Ba$_{2}$Ag (space group No. 164) by r2SCAN meta-GGA → density of electronic states g(E) within roughly 0.4 eV on either side of the Fermi level 1.014 states/eV per atom
Nb$_{4}$O$_{5}$ (space group No. 137), Mg at the Nb position, 1 in 16 by DFT (PBEsol) → density of electronic states g(E) within roughly 0.4 eV on either side of the Fermi level 0.331 states/eV per atom
Pt$_{5}$PdTe$_{12}$ (space group No. 12), Se at the Te position (site 1 of 4), 1 in 24 by r²SCAN+D3(BJ) → density of electronic states g(E) within roughly 0.4 eV on either side of the Fermi level 0.351 states/eV per atom
Ca$_{2}$AuAg (space group No. 225) by r²SCAN+SOC → density of electronic states g(E) within roughly 0.4 eV on either side of the Fermi level 0.569 states/eV per atom
BaMnAl3 (space group Pm-3m) by HSE06 hybrid DFT → density of electronic states g(E) within roughly 0.4 eV on either side of the Fermi level 0.273 states/eV per atom, arithmetic mean of the Voigt and Reuss shear moduli 55.99 GPa, E$_{Hill}$ 134.9 GPa, C11 207.8 GPa, C12 10.20 GPa, C44 37.54 GPa
ordered Hf$_{0.2}$Ti$_{0.8}$Te$_{2}$ (space group No. 164), S at the Te position (site 5 of 5), 1 in 30 by optB88-vdW → density of electronic states g(E) within roughly 0.4 eV on either side of the Fermi level 0.506 states/eV per atom
Ca$_{2}$Mg$_{3}$Ga (space group No. 166) by HISS → density of electronic states g(E) within roughly 0.4 eV on either side of the Fermi level 0.476 states/eV per atom
TaFe$_{4}$In (space group No. 216) by MS-B86bl → density of electronic states g(E) within roughly 0.4 eV on either side of the Fermi level 0.645 states/eV per atom, spin polarisation of the electronic states near the Fermi level -3.98 %, largest single-site spin moment (m$_{max}$) 2.008 μB
LaZnGa$_{3}$ (space group No. 2), neutral La on the Zn site, 30-atom cell by HSE06 hybrid DFT → density of electronic states g(E) within roughly 0.4 eV on either side of the Fermi level 0.265 states/eV per atom
RuB2 (space group Pmmn), Li substituting for Ru, 1 in 8 by r²SCAN+D3(BJ) → density of electronic states g(E) within roughly 0.4 eV on either side of the Fermi level 0.223 states/eV per atom
Be$_{3}$Nb (space group No. 166), neutral vacant Nb site (16-fold site), 48-atom cell by DFT-LDA → density of electronic states g(E) within roughly 0.4 eV on either side of the Fermi level 0.370 states/eV per atom
PdNb$_{2}$S$_{2}$Se$_{4}$ (space group No. 12), neutral S on the Se site (next to 2 Nb and 1 Pd), 27-atom cell by r2SCAN meta-GGA → density of electronic states g(E) within roughly 0.4 eV on either side of the Fermi level 0.171 states/eV per atom
Mg$_{3}$Y$_{3}$CuZnAl (space group No. 174), La at the Y position, 1 in 9 by vdW-DF3-opt2 → density of electronic states g(E) within roughly 0.4 eV on either side of the Fermi level 0.797 states/eV per atom
La$_{2}$Pd$_{4}$ZnAl$_{3}$ (space group No. 21) by rev-vdW-DF2 → density of electronic states g(E) within roughly 0.4 eV on either side of the Fermi level 0.675 states/eV per atom
Zr$_{6}$CoAs$_{2}$ (space group No. 157) by HSE06 hybrid DFT → density of electronic states g(E) within roughly 0.4 eV on either side of the Fermi level 0.612 states/eV per atom
Nb14FePt (space group P4/mmm), neutral Nb vacancy (site 2 of 5), 32-atom cell by r2SCAN meta-GGA → density of electronic states g(E) within roughly 0.4 eV on either side of the Fermi level 0.900 states/eV per atom, spin polarisation of the electronic states near the Fermi level -1.45 %, net spin magnetization integrated over the cell 3.588 μB, largest single-site spin moment (m$_{max}$) 2.589 μB
Co$_{2}$AuSi$_{4}$ (space group No. 166), Ga at the Si position (10-fold site), 1 in 16 by r²SCAN-L → density of electronic states g(E) within roughly 0.4 eV on either side of the Fermi level 0.400 states/eV per atom
ordered In$_{2.5}$Al$_{0.5}$N$_{2}$As (space group No. 156), Cd at the In position (site 1 of 5), 1 in 15 by r2SCAN meta-GGA → density of electronic states g(E) within roughly 0.4 eV on either side of the Fermi level 0.143 states/eV per atom
Al$_{4}$Zr$_{2}$C$_{5}$ (space group No. 166), P at the C position (next to 5 Al), 5% P by DFT-LDA → density of electronic states g(E) within roughly 0.4 eV on either side of the Fermi level 0.135 states/eV per atom
VMo$_{4}$Si$_{10}$ (space group No. 139) by rev-vdW-DF2 → density of electronic states g(E) within roughly 0.4 eV on either side of the Fermi level 0.213 states/eV per atom
Fe$_{9}$Pt$_{2}$Ni (space group No. 123) by r2SCAN meta-GGA → density of electronic states g(E) within roughly 0.4 eV on either side of the Fermi level 0.780 states/eV per atom, spin polarisation of the electronic states near the Fermi level -67.67 %, largest single-site spin moment (m$_{max}$) 2.993 μB
BaPt$_{2}$Zn$_{2}$ (space group No. 139), La at the Ba position, 1 in 5 by HSE06 hybrid DFT → density of electronic states g(E) within roughly 0.4 eV on either side of the Fermi level 0.314 states/eV per atom
Ir$_{2}$AuSi$_{2}$ (space group No. 139), As at the Si position, 1 in 18 by OFR2 → density of electronic states g(E) within roughly 0.4 eV on either side of the Fermi level 0.197 states/eV per atom
HfZrC (space group No. 156) by r2SCAN meta-GGA → density of electronic states g(E) within roughly 0.4 eV on either side of the Fermi level 0.691 states/eV per atom